Calculated properties

B4 F2 Nd4 O11 (#15) by r²SCAN => high-frequency dielectric constant 3.56, ionic dielectric constant ε_ion 10.9, refraction index 1.89, birefringence 0.043, R (below Eg) 0.094, clamped-ion polarisability 25.1 Å³ per formula unit
Ba2 O3 Sr1 (#164) by r²SCAN => high-frequency dielectric constant 3.79, ionic dielectric constant ε_ion 31.9, refraction index 1.95, birefringence 0.001, R (below Eg) 0.103, clamped-ion polarisability 13.7 Å³ per formula unit
F6 Nb1 Sn1 (#12) by r2SCAN and HSE06 (remark: has imaginary modes) => high-frequency dielectric constant 2.48, ionic dielectric constant ε_ion 21.9, refraction index 1.58, birefringence 0.031, R (below Eg) 0.050, clamped-ion polarisability 12.0 Å³ per formula unit
Ga2GeS (I-42d) by HSE => high-frequency dielectric constant 10.3, refraction index 3.21, birefringence 0.128, R (below Eg) 0.276, clamped-ion polarisability 15.9 Å³ per formula unit
SrAu2SnS4 (I222) by r2SCAN and r2SCAN+rVV10 => high-frequency dielectric constant 6.37, ionic dielectric constant ε_ion 6.80, refraction index 2.52, birefringence 0.370, R (below Eg) 0.187, clamped-ion polarisability 30.5 Å³ per formula unit
Be1 Cu2 Sn1 Te4 (#82) by r2SCAN and r2SCAN+rVV10 => high-frequency dielectric constant 13.2, ionic dielectric constant ε_ion 1.53, refraction index 3.63, birefringence 0.029, R (below Eg) 0.323, clamped-ion polarisability 40.8 Å³ per formula unit
As2 O4 Zn1 (#14) by r2SCAN and r2SCAN+rVV10 => high-frequency dielectric constant 3.83, ionic dielectric constant ε_ion 4.06, refraction index 1.96, birefringence 0.115, R (below Eg) 0.105, clamped-ion polarisability 11.4 Å³ per formula unit; vs lab value: refractive index 1.98 (leiteite, single crystal, at 589 nm, greatest principal value)
double perovskite Ba2HoNbO6 by HSE => high-frequency dielectric constant 4.22, refraction index 2.05, birefringence 0.000, R (below Eg) 0.119, clamped-ion polarisability 18.6 Å³ per formula unit
inverse weberite MnGaF5·2H2O by r2SCAN+U and HSE06 => high-frequency dielectric constant 2.10, ionic dielectric constant ε_ion 4.20, refraction index 1.45, birefringence 0.032, R (below Eg) 0.034, clamped-ion polarisability 8.58 Å³ per formula unit
Tl3V5O14 (P31m) by r²SCAN => high-frequency dielectric constant 4.96, ionic dielectric constant ε_ion 18.4, refraction index 2.23, birefringence 0.341, R (below Eg) 0.145, clamped-ion polarisability 46.0 Å³ per formula unit
ZnIn2TiO6 (R3) by r²SCAN => high-frequency dielectric constant 4.83, ionic dielectric constant ε_ion 15.5, refraction index 2.20, birefringence 0.115, R (below Eg) 0.140, clamped-ion polarisability 15.5 Å³ per formula unit
YBiO4 (C2/c) by HSE => high-frequency dielectric constant 4.82, refraction index 2.20, birefringence 0.170, R (below Eg) 0.140, clamped-ion polarisability 10.6 Å³ per formula unit
BaSr2Sb2 (P-3m1) by r2SCAN and r2SCAN+rVV10 => high-frequency dielectric constant 6.95, ionic dielectric constant ε_ion 6.28, refraction index 2.64, birefringence 0.070, R (below Eg) 0.202, clamped-ion polarisability 33.4 Å³ per formula unit
Fe1 Mn2 O6 Re1 (#14) by PBEsol+U => high-frequency dielectric constant 11.3, refraction index 3.36, birefringence 0.689, R (below Eg) 0.293, clamped-ion polarisability 19.9 Å³ per formula unit, highest polar longitudinal optical phonon frequency 666 cm-1
LaPd2F11 (I4/mcm) by r²SCAN (remark: has imaginary modes) => high-frequency dielectric constant 3.15, refraction index 1.77, birefringence 0.093, R (below Eg) 0.078, clamped-ion polarisability 20.6 Å³ per formula unit, highest polar longitudinal optical phonon frequency 690 cm-1
orthorhombic SiSe2 by r2SCAN and r2SCAN+rVV10 => high-frequency dielectric constant 4.82, ionic dielectric constant ε_ion 1.23, refraction index 2.20, birefringence 0.457, R (below Eg) 0.140, clamped-ion polarisability 11.2 Å³ per formula unit